## ZnInGaO4 (space group R3m), Ca on In's site, ordered model, charge -1
r2SCAN results
Ca displacement from the ideal lattice site: 0.05 Å

## dissociation of gaseous CH2FCHF2 into CHF2 and CH2F, parent molecule: 1,1,2-trifluoroethane
B2GP-PLYP-D3(BJ)//ωB97X-D3(BJ) results
remark: not checked against measurements
bond dissociation energy at 0 K: 3.88 eV

## 2-atom Ru cluster on Ru(0001), with a quarter layer of O in hcp hollows (2×2), minimum-energy geometry found, adsorbate–surface reaction allowed
PBEsol results
remark: the same calculation in r2SCAN+rVV10 missed its lab check; it reacts with the surface, and a lower structure may well be missing
energy released per atom when isolated adatoms aggregate into the cluster (positive if exothermic): 1.14 eV
ΔE per atom relative to bulk metal: 1.53 eV
cluster binding energy per atom with respect to atoms in vacuum (> 0 if bound): 6.24 eV

## intermediate complex on the reactant side of the transition state for the gas-phase insertion AlF3 + SiCl2 → Al(SiCl2F)F2, singlet state
PBE0-D3(BJ)//ωB97X-D3(BJ) results
remark: not checked against measurements
enthalpy relative to the separated reactants at 298 K: -118.0 kJ mol⁻¹

## the gas-phase dissociative electron attachment e⁻ + GeCl2(OH) → GeCl(OH) + Cl⁻
PBE0-D3(BJ)//ωB97X-D3(BJ) results
remark: not checked against measurements
thermochemical onset at 0 K: -1.59 eV

## Y3Cu4Ge4 (space group Immm), r2SCAN structure, axes a < b < c
PBEsol results
⟨vF⟩: 6.05 ×10⁵ m/s

## one magnesium atom on a suspended hexagonal BN single layer with one nitrogen monovacancy
rev-vdW-DF2 on r2SCAN+rVV10 geometries results
remark: the same calculation in r2SCAN+rVV10 missed its lab check
binding energy at the most stable site, relative to the free atom (positive = bound): 0.55 eV
transition-state energy relative to the isolated atom, for passage through the sheet: 2.85 eV
energy relative to an adatom on the pristine sheet at its deepest site: -0.40 eV
transition-state energy of through-layer migration, adatom on the pristine layer as reference: 3.00 eV

## surface reaction N(CH3)2_ads → CH3NCH2_ads + H_ads on TiN(100), N/Ti termination
RPBE//rev-vdW-DF2 results
remark: the saddle has no imaginary mode on a rigid slab
reaction barrier measured from the adsorbed reactant: 1.14 eV

## tetragonal (P42/nmc) Hf0.5Zr0.5O2 with Ti on 37.5% of the cation sites, stress-free, one quasi-random Ti12Hf10Zr10O64 cell
r2SCAN+rVV10 results
remark: the tetragonal cell is distorted, and is tetragonal only on average
effective number of nearest neighbors of Ti: 5.1
mean bond length at Ti sites: 1.935 Å
effective number of nearest neighbors of Hf: 6.3
mean bond length at Hf sites: 2.111 Å
effective number of nearest neighbors of Zr: 6.5
mean bond length at Zr sites: 2.133 Å

## α-cristobalite SiO2(101) surface with 4.9 single silanol groups per nm², C atom (bonded to 3 H and N; one of 2 alike) of intact adsorbed AlH3(NEtMe2), adsorption density 0.61 nm⁻²
r2SCAN+rVV10 results
shortest C–H bond: 1.09 Å
distance from C to its farthest bonded H neighbor: 1.10 Å
bond length d(C-N): 1.47 Å
vertical position with respect to the top non-H surface atom prior to adsorption: 3.6 Å

## gas-phase reaction RuO4 → RuO3 + O
r2SCAN-D4//PBE0-D3(BJ) results
remark: not checked against measurements
bond-breaking enthalpy at 298 K: 452.6 kJ mol⁻¹

## gaseous ZrCpF, name: (cyclopentadienyl)fluorozirconium
binary-encounter-Bethe (BEB) theory on Hartree-Fock orbitals with an ωB97M-V threshold results
remark: not checked against measurements; Hartree-Fock's electronic state may differ from DFT's
total electron-impact ionization cross section Q_ion(8 eV): 0.590 Å²
total electron-impact ionization cross section Q_ion(10 eV): 1.38 Å²
total electron-impact ionization cross section Q_ion(12 eV): 2.58 Å²
total electron-impact ionization cross section Q_ion(15 eV): 4.08 Å²
total electron-impact ionization cross section Q_ion(20 eV): 7.13 Å²
total electron-impact ionization cross section Q_ion(30 eV): 11.6 Å²